When orthorhombic Al3 La1 O12 Sr3 Ta1 [Amm2, orthorhombic] is calculated with HISS, the D(E) averaged from about 0.4 eV below to about 0.4 eV above E_F is 0.277 states/eV per atom.
When substitutional P on the C site (P_{C}) in monoclinic C1 Hf2 N2 Nb2 [C2, monoclinic] (1 in 5) is calculated with HSE06, the D(E) averaged from about 0.4 eV below to about 0.4 eV above E_F is 0.320 states/eV per atom.
We ran HSE06 on tetragonal Ag5Al3 intermetallic [I4mm, tetragonal] and found that its D(E) averaged from about 0.4 eV below to about 0.4 eV above E_F is 0.209 states/eV per atom.
We ran r²SCAN on CaMg26Sc18Ru9 [P4/mmm] and found that its D(E) averaged from about 0.4 eV below to about 0.4 eV above E_F is 0.423 states/eV per atom.